Calculated properties

| Crystal | Space group | System | Method | Result |
|---|---|---|---|---|
| V3Se4 | P-1, #2 | +2.25% strain along [100], no Poisson relaxation | r2SCAN | average DOS within approximately ±0.4 eV of the Fermi level 0.466 states/eV per atom; maximum atom-resolved spin moment 2.034 μ_B |
| Hf2TaSnS8 | P3m1, #156 | - | sX-LDA | average DOS within approximately ±0.4 eV of the Fermi level 0.189 states/eV per atom |
| MgIrAgIn | F-43m, #216 | - | PBEsol | average DOS within approximately ±0.4 eV of the Fermi level 0.395 states/eV per atom |
| Ba3SrAu2O | P1 | - | optB88-vdW | average DOS within approximately ±0.4 eV of the Fermi level 0.679 states/eV per atom |
| B5Al2As3Sb4 | R3m | - | r2SCAN | average DOS within approximately ±0.4 eV of the Fermi level 0.179 states/eV per atom |
| Nb7Pt | R-3m, #166 | - | HSE06 | average DOS within approximately ±0.4 eV of the Fermi level 0.622 states/eV per atom |
| TaCoSe5 | Cmcm, #63 | - | HISS | average DOS within approximately ±0.4 eV of the Fermi level 0.316 states/eV per atom |
| Ca3CrN3 | Cmcm, #63 | same cell size and shape as Ca3TiN3 | PBEsol | average DOS within approximately ±0.4 eV of the Fermi level 0.451 states/eV per atom; spin polarization ratio near the Fermi energy 33.41 %; maximum atom-resolved spin moment 0.600 μ_B |
| Zn3GaFeO6 | R3m, #160 | - | LDA | average DOS within approximately ±0.4 eV of the Fermi level 0.216 states/eV per atom; spin polarization ratio near the Fermi energy -66.94 %; maximum atom-resolved spin moment 2.098 μ_B |
| D024 TiPt3 | P63/mmc | +0.5% biaxial strain in the (10-10) plane | mBEEF | average DOS within approximately ±0.4 eV of the Fermi level 0.497 states/eV per atom |
| AlCrRh4Ga2 | P4/mmm, #123 | pressurized to 9 GPa | PBEsol | average DOS within approximately ±0.4 eV of the Fermi level 0.537 states/eV per atom; maximum atom-resolved spin moment 2.640 μ_B |
| Ta3NbW2C3 | P3m1, #156 | P3m1 chemical order, 0% hetero-pairs | PBEsol | average DOS within approximately ±0.4 eV of the Fermi level 0.366 states/eV per atom |
| Fe6Cu3PdNi2 | P4/mmm, #123 | - | r2SCAN | average DOS within approximately ±0.4 eV of the Fermi level 0.596 states/eV per atom; spin polarization ratio near the Fermi energy -57.33 %; maximum atom-resolved spin moment 3.091 μ_B |
| InSb | Cmcm | at 2 GPa | AM05 | average DOS within approximately ±0.4 eV of the Fermi level 0.377 states/eV per atom |
| W5S6 | P-31c, #163 | - | r2SCAN | average DOS within approximately ±0.4 eV of the Fermi level 0.527 states/eV per atom |
| AsO2 | Pmna | - | r2SCAN+D4 | average DOS within approximately ±0.4 eV of the Fermi level 0.023 states/eV per atom |
| Fe3Pt2Pd | P4/mmm, #123 | collinear up-up-down state | MS-PBEl | average DOS within approximately ±0.4 eV of the Fermi level 0.868 states/eV per atom; spin polarization ratio near the Fermi energy -20.34 %; maximum atom-resolved spin moment 3.084 μ_B; energy referenced to the calculation started from parallel spins 143.8 meV per Fe atom |
| Ni3P (trinickel phosphide) | I-4, #82 | under uniaxial strain of -1.2% in the [001] direction | LDA | average DOS within approximately ±0.4 eV of the Fermi level 0.660 states/eV per atom |
| ordered ZrPtSe2.5Te1.5 | P3m1, #156 | +1.2% isotropic strain within the (0001) plane | rev-vdW-DF2 | average DOS within approximately ±0.4 eV of the Fermi level 0.354 states/eV per atom; strain energy per atom 2.833 meV/atom; average in-plane stress (tensile positive) 1.498 GPa |
| ordered TaSnS3.5Se0.5 | P3m1, #156 | - | optB86b-vdW | average DOS within approximately ±0.4 eV of the Fermi level 0.320 states/eV per atom |
| Hf2TiPd2Ni2Sb4 | Pm | at 8 GPa | vdW-DF-C09 | average DOS within approximately ±0.4 eV of the Fermi level 0.392 states/eV per atom |
| FeRuAg2O8 | I-4, #82 | - | N12 | average DOS within approximately ±0.4 eV of the Fermi level 0.341 states/eV per atom; spin polarization ratio near the Fermi energy 28.02 %; maximum atom-resolved spin moment 0.853 μ_B |
| Zr4Ti4Ag3Au | I4mm | - | SOGGA | average DOS within approximately ±0.4 eV of the Fermi level 0.886 states/eV per atom |
| ordered InAs0.375Sb0.625 | C222, #21 | same cell size and shape as In8P3Sb5 | r2SCAN | average DOS within approximately ±0.4 eV of the Fermi level 0.380 states/eV per atom |